First-principles data

ruthenium tetraoxide (RuO4) (C2/c, #15), under 2 GPa | r2SCAN+D3(BJ) (remark: doubtful) | hole effective mass (harmonic mean over directions): 1.969 mₑ